Calculated properties

According to GGA-PBE, Sr3MgNb2O9 (P-3m1) (ε_[11-20] = +0.5%, uniaxial) has an E_strained − E_unstrained of 0.213 meV per atom and an applied uniaxial stress (σ > 0 for tension) of 1.007 GPa.

According to AM05, 4H-ZnS (P63mc) (-0.8% biaxial strain in the (0001) plane) has an E_strained − E_unstrained of 1.451 meV per atom and an avg. in-plane stress (+ = tension) of -1.487 GPa.

According to EAM (force field), Fe3Co3PtNi5 (Pm) (ε_[001] = -1.2%, uniaxial) has an E_strained − E_unstrained of 0.508 meV per atom and an applied uniaxial stress (σ > 0 for tension) of -1.151 GPa.

According to SevenNet-0+D3(BJ) (machine-learned potential), CdI2-type SnSe2 (ε_[1-100] = -1.5%, uniaxial) has an E_strained − E_unstrained of 1.059 meV per atom and an applied uniaxial stress (σ > 0 for tension) of -0.908 GPa.

According to Tersoff (force field), ordered Si0.125Ge0.875 (Pmm2) (applied [100]–[010] shear of +0.75%) has an E_strained − E_unstrained of 0.180 meV per atom and a shear stress σ_s of 0.343 GPa.

According to PET-OMat-S+D3(BJ) (machine-learned potential), VSnS4 (P3m1) (+0.5% biaxial strain in the (0001) plane) has an E_strained − E_unstrained of 0.424 meV per atom and an avg. in-plane stress (+ = tension) of 0.677 GPa.

At the GGA-PBE level, Sc3CoC4 (Immm) (under biaxial strain of +2% in the (001) plane, other dimensions fixed) shows an E_strained − E_unstrained of 11.63 meV per atom and an avg. in-plane stress (+ = tension) of 8.224 GPa.

At the MACE-MPA-0 (machine-learned potential) level, HfNbTi2Si4 (Pmmm) ((100) biaxial strain, ε = -0.75%) shows an E_strained − E_unstrained of 1.068 meV per atom and an avg. in-plane stress (+ = tension) of -1.480 GPa.